Compound	Space group	expt.	Theory	Result
triclinic calcium silver magnesium oxide CaAg4MgO4	No. 2	-	r2SCAN	density 6.02 g/cm³; energy above competing phases 86 meV/atom; cohesive energy 3.92 eV/atom
tetragonal silver indium disulfide	-	density 5 g/cm³ (chalcopyrite, low-temperature form)	r2SCAN	density 4.83 g/cm³; energy above competing phases -32 meV/atom
rhombohedral barium manganese iron fluoride BaMn3FeF11	No. 161	-	HSE06	volume 15 Å³/atom
orthorhombic iron ruthenium oxide FeRuO4	No. 18	-	r2SCAN	shear modulus 93 GPa; Young's modulus 242 GPa